Computed values

Within PBEsol, Ge7Si5 in P3m1, no. 156 is found to have a calculated E_gap (HOMO-LUMO) of 0.182 eV.

ordered Ga0.875Al0.125P0.375As0.625 in Pm, no. 6 was studied in PBEsol, where its volume equals 21.7 Å³ per atom.

Within revTPSS, B incorporated on the N sublattice (site 2 of 2) in Hf4CN3 in I4/mmm, no. 139 (6.67% B-doped) is found to have a D(E) averaged from about 0.4 eV below to about 0.4 eV above EF of 0.232 states/eV per atom.

ordered GaTe0.5S0.5 in Pmn21, no. 31 was studied in PBE, where its volume equals 28.7 Å³ per atom.

Cd substituting for In in InAlSb2 in R3m (1 in 7) was studied in PBE (remark: doubtful), where its substitution energy equals 0.41 eV.

Within r2SCAN, PdSi in P213 is found to have a cell parameter a of 4.844 Å.

Within PBE, Ta2WSi6(001) surface in C222, no. 21 (19.6 Å slab) (remark: doubtful: it includes the strain energy of another functional's geometry) is found to have a surface energy of 2.23 J/m2.

Si3Ge2Sn(100) surface in Imm2, no. 44 (H-capped slab of thickness 8.0 Å) was studied in LDA, where its CBM depth below vacuum equals 3.61 eV.